Simulation summary

At the r2SCAN+rVV10 level, the reaction O-H* + PCl3 → O-PCl2* + HCl on a-Al2O3 with a surface OH coverage of 7.2 per nm² (1.11 nm² cell) (remark: not checked against measurements; one patch of a glass that a learned potential made; other bonds change too; the slab has a lower form) shows a reaction energy to the adsorbed products, relative to the separated reactants of -1.72 eV, a reaction energy between isolated reactants and isolated products of -1.21 eV and a ΔE_des (gaseous product) of 0.50 eV. According to r2SCAN+rVV10, polar orthorhombic (Pca21) ZrO2 with Ti on 6.25% of the cation sites ((001) film at +2% biaxial strain, one quasi-random Zr30Ti2O64 cell, lowest unconstrained path found for polarization reversal in 32 formula units) (remark: not checked against measurements; the path passes a structure below both polar states; its saddle is one of uniform reversal) has an energy barrier for polarization reversal of 4.6 meV per formula unit. At the r2SCAN+rVV10 level, 4H-SiC(0001), with one H on each top Si atom, after adsorbing 12.2 H per nm² (0.98 nm² cell) (remark: a rebuilt layer, which a real surface needn't reach; on the hexagonally stacked one of this polytype's two terraces) shows a no. of broken back bonds (whole cell) of 9. At the transition-state theory on RPBE//r2SCAN+rVV10 level, the reaction AsH* → As* + H* (decomposition of an adsorbed fragment; the group's H moves to a surface Ge atom that is two bonds from its site) bridging the two atoms of one dimer (Ge and Ge) on otherwise clean Si(001)-2×1, with its top layer of Ge (2.36 nm² cell) (remark: r2SCAN+rVV10 missed its lab check on barriers) shows a common logarithm of the barrier-crossing rate coefficient in s⁻¹ at 400 °C of 4.7, a common logarithm of the barrier-crossing rate coefficient in s⁻¹ at 600 °C of 6.6, a common logarithm of the barrier-crossing rate coefficient in s⁻¹ at 800 °C of 7.8 and a common logarithm of the barrier-crossing rate coefficient in s⁻¹ at 1000 °C of 8.6. According to B2GP-PLYP-D3(BJ)//ωB97X-D3(BJ), the gas-phase dissociation GeMe2(NMe2) → GeMe(NMe2) + CH3 (remark: not checked against measurements) has a ΔE_diss(0 K) of 1.42 eV. According to harmonic transition-state theory on RPBE//rev-vdW-DF2, the bond scission of adsorbed CH3N(CH2)CH3 that gives CH3N(CH)CH3* and H* on iridium (111) has a log10 of the forward rate coefficient in s⁻¹ at 200 °C of 8.8, a log10 of the forward rate coefficient in s⁻¹ at 300 °C of 9.5, a log10 of the forward rate coefficient in s⁻¹ at 400 °C of 10.0 and a 300 °C reverse rate constant per site at unit coverages, log10(k/s⁻¹) of 6.7. At the harmonic transition-state theory on RPBE//rev-vdW-DF2 level, the surface dissociation step SiH2I2* + * → SiH2I* + I* on Co/Si-terminated CoSi(100) (remark: it probably has a faster way to split) shows a 300 °C reverse rate constant per site at unit coverages, log10(k/s⁻¹) of 7.1 and a log₁₀ of the surface reaction probability per collision from the gas phase at 300 °C of 0.0. According to r2SCAN+rVV10//PBE0-D3(BJ), the gas-phase reaction CH3CHNCH3 → CH3CHNCH2 + H (remark: not checked against measurements) has a Δ_rH(298 K) of 342.0 kJ/mol. According to r2SCAN+rVV10, wurtzite AlN with Zn on 12.5% of the cation sites and Hf on 12.5% of the cation sites (stress-free, one quasi-random Al36Zn6Hf6N48 cell, lowest unconstrained path found for polarization reversal in 48 formula units) has a volume per cation at the transition state of 22.33 Å3, a c/a ratio at the saddle point of 1.555 and a calculated band gap E_g (at the transition state) of 2.1 eV. At the B2GP-PLYP-D3(BJ)//ωB97X-D3(BJ) level, the gas-phase dissociative ionization e⁻ + TaCl5(SMe2) → TaCl5 + Me2S⁺ + 2 e⁻ (remark: not checked against measurements) shows a thermochemical threshold E_th(0 K) of 9.61 eV. According to LAK on r2SCAN geometries, an O vacancy holding one H (charge 0; as H on metal; the missing O was bonded to 1 In and 3 Zn; nearest metals Zn at 1.7 Å, Zn at 1.9 Å, Zn at 2.6 Å, In at 2.7 Å and Ga at 3.2 Å) in amorphous InGaZnO4 (remark: not checked against measurements; a learned potential made the glass; this form is never the stable one in HSE06) has a standard deviation of the full EPR spectrum due to In, Ga and H hyperfine splittings of 126.7 mT, a standard deviation of the complete electron paramagnetic resonance line shape from hyperfine coupling to all indium, gallium and hydrogen nuclei but the single largest contributor of 11.0 mT and a spin participation ratio (as a fraction of a cell of about 170 atoms) of 0.040. At the r2SCAN+rVV10 level, one CO molecule in compacted SiO2 glass (at one cell's bottleneck, in a ring of 7 Si and 7 O atoms, centred 1.92 Å from the nearest atom of the undisturbed glass, closest contact O to O 2.35 Å) (remark: not checked against measurements; the glass is a bond-switching model) shows a permeation barrier (highest point on the lowest-barrier path through the glass, relative to the free gas) of 2.32 eV, a diffusion activation energy E_D (maximum along the most favourable pathway through the glass, measured from the most stable site) of 2.10 eV and a change in the permeation barrier due to zero-point motion of 0.07 eV. At the r2SCAN-D4//ωB97X-D3(BJ) level, a reaction intermediate (RhH(CO)4 + SiH2 → Rh(SiH3)(CO)4, insertion, gas phase) (singlet, with both the old and the new bonds) (remark: not checked against measurements) shows a relative enthalpy ΔH at 298 K (isolated reactants taken as zero) of -95.8 kJ/mol. According to r2SCAN meta-GGA, Cu at the (10-12)[1-210] symmetric tilt grain boundary of hcp Ru (substituting for Ru 3.4 Å from the boundary plane, one solute atom per 0.69 nm²) (remark: this method missed its lab check) has an impurity segregation energy with respect to the substitutional position in bulk Ru (negative = attractive) of -0.18 eV. At the LAK on r2SCAN geometries level, an H atom (of a hydroxyl; nearest O at 0.971 and 2.10 Å; its O has Ga at 2.01 Å (which has 5 O), In at 2.21 Å (7 O), In at 2.46 Å (6 O)) at interstitial H (charge -1; as a hydroxyl; nearest metals Ga at 2.7 Å, Zn at 2.7 Å, In at 2.9 Å, In at 2.9 Å and In at 3.1 Å) in a-InGaZnO (In:Ga:Zn = 2:2:1) (remark: such values missed their lab check, which had only other elements; a learned potential made the glass; metals trap two of the electrons, and in HSE06 such forms are almost never as stable as charge +1) shows a ²H quadrupole coupling constant C_Q of 0.277 MHz and a quadrupolar asymmetry of 0.04. According to r2SCAN+rVV10, polar orthorhombic (Pca21) ZrO2 with Zn on 6.25% of the cation sites and compensating vacancies on 3.12% of the O sites (stress-free, one quasi-random Zr30Zn2O62 cell, uniform polarization reversal with oxygen crossing the cation planes, through Pbcm) (remark: includes an atom's hop to another site) has a mean displacement of the anion sublattice relative to the cation sublattice of 0.783 Å and an effective charge of an anion over its travel of -2.01 e.